First-principles data

Crystal  System  Theory  Distance between the central Si and the leaving C [Å]  Imag. freq. (abs. value) [cm^-1]  Length of the forming Si–F bond [Å]  Bond angle between the attacking and departing groups [deg]
the transition state in the aqueous cleavage of the Si-C bond of Si(OSiH3)2(OH)-CH3 (a cluster model of a low-k organosilicate) by F⁻ with NH4⁺  3 further explicit waters, etchant at 1 mol/L, its parts already together, direct path with no adduct; at this point: Si-F forms, Si-C breaks and H transfer  B3LYP-D4/C-PCM  2.229  1393  1.766  177